Computed values

Task: estimate the DFT-r2SCAN result for CaGeO4Zn (space group Pnma, No. 62).
Answer: volume 13 Å³ per atom

Task: estimate the DFT-r2SCAN result for the He interstitial (He(i)) in Pd9Sc5Sn4Zn (space group I-4, No. 82) (remark: in a cell of 19 atoms).
Answer: binding energy of one added He atom -1.08 eV and volume that one added He atom takes up 4.0 Å³

Task: estimate the DFT-PBEsol result for IrB (space group Cmcm).
Answer: calculated band gap 0.0 eV

Task: estimate the optB86b-vdW result for iridium(IV) sulfide (space group P-3m1, No. 164).
Answer: net magnetic moment 0.0 μB per atom

Task: estimate the DFT-PBEsol result for Hf3In2Pt3Sb (space group Imm2, No. 44).
Answer: density 12.89 g/cm³, energy above competing phases 32 meV/atom and states at Fermi level 0.73 per eV per atom

Q: What does r2SCAN+rVV10 give for Ag (space group Fm-3m)?
A: The formation energy is 0.0 eV per atom.

Q: What does r2SCAN+rVV10 give for Li8Ba3Ca3Si4N12 (space group C2/m)?
A: The calculated least direct gap is 2.29 eV.

Q: What does DFT-r2SCAN give for C2CeN2Zr3 (space group R-3m, No. 166) (remark: the magnetic order is undecided)?
A: The net magnetic moment is 0.0 μB per atom.

Q: What does DFT-r2SCAN give for TlInGa2N4 (space group I-42m)?
A: The density is 7.75 g/cm³, the energy above competing phases is 290 meV/atom and the cohesive energy is 3.71 eV/atom.

Task: estimate the RPBE result for the (100) surface of Y5Rh2Te2 (space group Cmce).
Answer: adsorption energy of H by RPBE -0.52 eV, adsorption energy of CH3 by RPBE 0.52 eV and adsorption energy of H less that of CH3 by RPBE -1.04 eV

Q: What does DFT-r2SCAN give for Ag3TaTe4 (space group I-42m)?
A: The net magnetic moment is 0.0 μB per atom.

Q: What does DFT-HSE06 give for Be2Ga5P5Se2 (space group Pmn21, No. 31)?
A: The volume is 20 Å³ per atom.

Q: What does a fit to the RPA's screening (on r2SCAN's bands) give for monazite-type bismuth(III) phosphate (space group P21/c, No. 14)?
A: The inverse range of the screening is 1.38 Å⁻¹.

Q: What does DFT-r2SCAN give for Ba2CsLiNb2O10Ti (space group C2/m, No. 12)?
A: The density is 5.66 g/cm³, the energy above competing phases is 17 meV/atom and the cohesive energy is 6.10 eV/atom.

Task: estimate the HSEsol result for Ba4Ga2HfO12Te (space group R-3m, No. 166).
Answer: net magnetic moment 0.0 μB per atom

Task: estimate the DFT-r2SCAN result for Ni(C4H6N8)(N3)2 (space group P-1, No. 2) (remark: the magnetic order is undecided).
Answer: largest atomic moment 1.61 μB, magnetisation 0.09 T and lead of parallel spins over the best other order 0.0 meV per magnetic atom

Task: estimate the DFT-r2SCAN result for FePd13 (space group C2/m).
Answer: volume 15 Å³ per atom

Task: estimate the DD-RSH-CAM with spin-orbit coupling result for NaCdAs7O18 (space group R3m).
Answer: calculated band gap 5.8 eV

Task: estimate the r2SCAN+rVV10 result for CsRb2Ag3Sb2 (space group R-3m).
Answer: density 5.37 g/cm³, energy above competing phases -15 meV/atom and cohesive energy 2.60 eV/atom

Task: estimate the r2SCAN+rVV10 result for AlGaSb2 (space group I-42d, No. 122).
Answer: volume 29 Å³ per atom

Task: estimate the r2SCAN+rVV10 result for As2Ga2Se5Yb6 (space group R-3m, No. 166).
Answer: bulk modulus 61 GPa

Q: What does r2SCAN+rVV10 give for gallium(III) selenate(01-12) surface (space group R-3, No. 148)?
A: The semilocal ionisation energy is 9.54 eV and the semilocal electron affinity is 5.87 eV.

Q: What does r2SCAN+U give for Ca2MnAlO5 (space group Ima2)?
A: The largest atomic moment is 3.37 μB, the magnetisation is 0.43 T, the size of the spin polarisation at Fermi level is 100 % and the lead of parallel spins over the best other order is 5 meV per magnetic atom.

Task: estimate the r2SCAN+rVV10 result for BaThSbS (space group P4/nmm).
Answer: surface energy of the lowest termination of the easiest face 0.46 J/m² and work function of the lowest termination of the easiest face 1.19 eV

Task: estimate the DFT-r2SCAN result for a neutral vacancy on the O sublattice (V(O)) in IrNaO6Sr2 (space group P21/c, No. 14).
Answer: change of the net moment by a vacancy 0.07 μB

Task: estimate the r2SCAN+rVV10 result for Hg3S2Se4Zn3 (space group P-421m, No. 113).
Answer: formation energy -0.5 eV per atom

Task: estimate the r2SCAN+rVV10 result for the (112) surface of Y2C2Te (space group Cmcm).
Answer: surface energy 1.1 J/m²

Q: What does DFT-PBEsol give for Pd2Rh4Ru (space group R-3m, No. 166)?
A: The volume is 14 Å³ per atom.

Task: estimate the DFT-r2SCAN result for B36ScV17 (space group P6/mmm, No. 191).
Answer: formation energy -0.8 eV per atom

Task: estimate the r2SCAN+U result for titanium sesquioxide(130) surface (space group Immm, No. 71) (on: cation) (remark: with the H2O split).
Answer: adsorption energy of H2O on a metal or metalloid ion -0.96 eV and adsorption energy of CO on a metal or metalloid ion less that of H2O 0.04 eV

Task: estimate the DFT-r2SCAN result for Co8Ge7B (space group Pm).
Answer: volume 13 Å³ per atom

Task: estimate the DFT-HSE06 result for Ba2Ag2ZnO2Se2 (space group Cmce).
Answer: calculated least direct gap 2.02 eV and calculated band gap with spin-orbit coupling 1.90 eV